Compound  Case  Theory  Remark  Specific resistance added to the clean boundary's [fΩ m²]  Specific resistance [fΩ m²]  Mean electron reflection probability [%]  Landauer conductance per area [×10¹⁵ S/m²]
Zn at the Σ9 (221)[1-10] symmetric tilt grain boundary in bcc Mo  substituting for Mo, 1.12 solute atoms per nm²  r2SCAN + Landauer transport  this method missed its lab check on pure metals' clean boundaries; may not be converged  -0.029  0.864  50.8  0.5882